DFT results

At the PET-OMat-S (machine-learned potential) level, NbTiLa2Ge2 (P-4m2, tetragonal) shows a volume of 24.2 Å3/atom.

According to r²SCAN, ordered In0.5Al0.5As0.5Sb0.5 (Pmm2, orthorhombic) (remark: without LO-TO splitting) has a maximum zone-center phonon frequency (no LO-TO splitting) of 340 cm^-1.